Simulation summary

Q: What does v2-sregTM give for the Pd2AuIn2 (100) surface (P4/mbm) (11.1 Å film)?
A: The theoretical energy band gap is 0.00 eV.

Q: What does GAM give for Ge_W (5-fold site) in alpha-La2W2O9 (1 in 4)?
A: The cell spin magnetic moment is 2 Bohr magnetons and the largest atomic spin magnetic moment is 0.548 Bohr magnetons.

Task: estimate the PBEsol result for TiNb5Mo6 (Immm).
Answer: E_f -0.12 eV atom⁻¹

Q: What does HSE06 give for neutral V_Pd (14-fold site) in Pd3Au2In2 (R-3m) (28-atom cell)?
A: The density of states within about 0.4 eV of the Fermi energy is 0.288 states/eV per atom.